Simulation summary

geikielite (MgTiO3)
functional: r2SCAN+rVV10
electron DOS mass: 18.30 m_e
m*e along the lightest axis: 4.03 m_e
m*e along the heaviest axis: 12.5 m_e
splitting between the lowest and next conduction bands at the conduction band minimum: 0.26 eV
hole DOS mass: 15.20 m_e
hole effective mass in the lightest direction: 3.64 m_e

RbSbF6 (space group R-3)
functional: r2SCAN+rVV10
electron DOS mass: 0.82 m_e
m*e along the lightest axis: 0.83 m_e
m*e along the heaviest axis: 0.86 m_e
splitting between the lowest and next conduction bands at the conduction band minimum: 5.00 eV
hole DOS mass: 37.40 m_e
hole effective mass in the lightest direction: 16.60 m_e

SrCd2Br6 (strontium cadmium bromide) (space group Pbcn)
functional: r²SCAN
electron DOS mass: 0.32 m_e
m*e along the lightest axis: 0.33 m_e
m*e along the heaviest axis: 0.34 m_e
splitting between the lowest and next conduction bands at the conduction band minimum: 0.55 eV
hole DOS mass: 6.89 m_e
hole effective mass in the lightest direction: 1.31 m_e

CsInSiO4 (space group Imm2)
functional: r2SCAN+rVV10
electron DOS mass: 0.48 m_e
m*e along the lightest axis: 0.48 m_e
m*e along the heaviest axis: 0.51 m_e
splitting between the lowest and next conduction bands at the conduction band minimum: 2.51 eV
hole DOS mass: 4.57 m_e
hole effective mass in the lightest direction: 2.69 m_e

Cd2SnF6 (cadmium tin fluoride) (space group P-31m)
functional: r2SCAN+rVV10
electron DOS mass: 0.64 m_e
m*e along the lightest axis: 0.58 m_e
m*e along the heaviest axis: 0.69 m_e
splitting between the lowest and next conduction bands at the conduction band minimum: 3.31 eV
hole DOS mass: 1.95 m_e
hole effective mass in the lightest direction: 1.20 m_e

Be3Ga7AlI16 (beryllium gallium aluminum iodide) (space group P1)
functional: r2SCAN+rVV10
electron DOS mass: 0.76 m_e
m*e along the lightest axis: 0.41 m_e
m*e along the heaviest axis: 1.29 m_e
splitting between the lowest and next conduction bands at the conduction band minimum: 0.06 eV
hole DOS mass: 1.66 m_e
hole effective mass in the lightest direction: 0.80 m_e

tetragonal BiOCl (space group P4/nmm)
functional: r2SCAN+D4
electron DOS mass: 0.38 m_e
minimum energy separation to the next conduction band for states near the CBM: 0.45 eV
m*e along the lightest axis: 0.31 m_e
m*e along the heaviest axis: 0.63 m_e
splitting between the lowest and next conduction bands at the conduction band minimum: 0.46 eV
hole DOS mass: 3.93 m_e

Sr2HgBr6 (strontium mercury bromide) (space group R-3)
functional: r²SCAN
electron DOS mass: 0.88 m_e
m*e along the lightest axis: 0.91 m_e
m*e along the heaviest axis: 1.08 m_e
splitting between the lowest and next conduction bands at the conduction band minimum: 3.23 eV
hole DOS mass: 11.26 m_e
hole effective mass in the lightest direction: 2.14 m_e